Within hybrid DFT (HSE06), BaZnAsF (space group No. 129) (remark: or more) is found to have a hole mass in HSE06, in the heaviest direction of 50 mₑ.